Computed values

missing O atom near the interface of a SiO₂ film on Si(001), 1.3 Å into the amorphous SiO2 from interface 1, total charge 0, reaction: Si-Si + HF → Si-F + H-Si; r2SCAN meta-GGA (remark: one path at one site in one model; only H's modes are counted; not checked against measurements); zero-point correction to the forward barrier (with hydrogen) -0.135 eV; zero-point correction to the forward barrier (with deuterium) -0.095 eV; zero-point correction to the reverse barrier (with hydrogen) -0.109 eV; zero-point correction to the reverse barrier (with deuterium) -0.077 eV; zero-point correction to the reaction energy (with hydrogen) -0.026 eV; zero-point correction to the reaction energy (with deuterium) -0.018 eV
amorphous In-Ga-Zn oxide (In:Ga:Zn = 1:3:2), O atom (bonded to 2 Ga and 1 Zn; 3.71 Å from the defect) at an O vacancy with one H 2.2 Å away (charge -1; as H on metal; the missing O was bonded to 3 Ga; the metals nearest to the vacant site are Ga at 1.6 Å, Ga at 1.6 Å, Ga at 2.5 Å, Ga at 3.2 Å and Ga at 3.3 Å); HSE06 on r2SCAN geometries (remark: such values missed their lab check; a learned potential made the glass; metals trap two of the electrons, and in HSE06 such forms are almost never as stable as charge +1); quadrupole coupling C_Q of ¹⁷O 5.90 MHz
cubic MgZn₇Se₈ (space group F-43m, no. 216), point defect Siᵢ, an ordered alloy; r2SCAN meta-GGA (remark: the guest may have taken a host atom's site); Bader charge of the Si atom (defect charge +4) 2.13 e
amorphous indium zinc oxide with an atomic In:Zn ratio of 1:3, Zn atom (bonded to 4 O; 3.30 Å from the defect) at an O vacancy (charge +2; the missing O was bonded to 1 In and 3 Zn; nearest metals Zn at 2.2 Å, Zn at 2.4 Å, Zn at 2.4 Å, In at 2.6 Å and Zn at 3.1 Å); r2SCAN meta-GGA (remark: such values missed their lab check; a learned potential made the glass); quadrupole coupling C_Q of ⁶⁷Zn -15.6 MHz; field-gradient asymmetry η 0.73
amorphous In-Ga-Zn oxide (In:Ga:Zn = 2:3:1), O atom (bonded to 2 In and 2 Ga; 2.63 Å from the defect) at an O vacancy with one H 2.1 Å away (charge -1; as H on metal; the missing O was bonded to 1 In and 2 Ga; the metals nearest to the vacant site are Ga at 1.6 Å, Ga at 1.6 Å, In at 2.3 Å, Ga at 3.5 Å and Ga at 3.8 Å); HSE06 on r2SCAN geometries (remark: such values missed their lab check; a learned potential made the glass; metals trap two of the electrons, and in HSE06 such forms are almost never as stable as charge +1; the sign means little, as η is near 1); quadrupole coupling C_Q of ¹⁷O 2.23 MHz
N substituting for O at the 180° domain wall on (010) in ferroelectric orthorhombic (Pca2_1) ZrO₂, with the tetragonal pattern kept and the polar layers in register, charge -1, defect at (0.25, 0.25, 0.25) of the non-polar parent's cell, 4-fold O site, one defect per 54 Å² of wall, wall moving with oxygen staying in its cation tetrahedron; LDA on r2SCAN+rVV10 geometries (remark: not checked against measurements; may be far too low, as this method favours a form midway through the step); barrier for the same area of wall without the defect 0.174 eV
SiH₂CH₃* on Si-terminated tetragonal WSi₂(112) with O* preadsorbed at 12.9 nm⁻², 1.24 nm² cell; rev-vdW-DF2 (remark: this method missed its lab check on clean surfaces; the surface itself rearranges; an adsorbed state may be short-lived; may include a further rebuilding of the surface); change in adsorption energy from the clean surface (positive if weaker) 0.61 eV
Ru(0001) surface with a 1/4 ML p(2×2) oxygen adlayer in hcp hollow sites, O atom (in C12H9Co2O6; bonded to C; O-C 1.18 Å) of reacted dicobalt hexacarbonyl tert-butylacetylene (split into C12H9Co2O6 (on O and Ru) and H (on Ru)), coverage 0.57 per nm²; r2SCAN ΔSCF on r2SCAN+rVV10 geometries (remark: not checked against measurements; other products may be lower); core-level O 1s binding-energy shift (relative to O bonded to C in gaseous CCTBA, after adding the adsorbate-free surface's work function) -3.21 eV; initial-state part of the O 1s shift (relative to O bonded to C in gaseous CCTBA, after adding the adsorbate-free surface's work function) -0.52 eV; final-state (screening) part of the O 1s shift (relative to O bonded to C in gaseous CCTBA, after adding the adsorbate-free surface's work function) -2.69 eV